DFT results

formula & system & functional & remark & Co-H distance [Å] & Co-C distance [Å] & C-Co-H angle [degrees] \\
\hline
gaseous CoH(CO)⁺ & quartet, cation of: carbonylhydridocobalt & ωB97X-D3(BJ) & a ground state's spin is unsure & 1.529 & 2.106 & 133 \\